Computed values

| crystal | symmetry | theory | result |
|---|---|---|---|
| LaSBr | P21/c | r²SCAN | theoretical direct band gap 3.14 eV |
| Na2PtH3 | P42/mmc | PBEsol with the coupling to phonons | Sommerfeld constant γ 1.69 mJ/(mol K²) |
| Mg2In2SeS4 | P-3m1 | HSE06 | theoretical direct band gap 1.23 eV |
| CaPdSb | Pnma | PBE | magnetization M 0.00 Bohr magnetons per atom |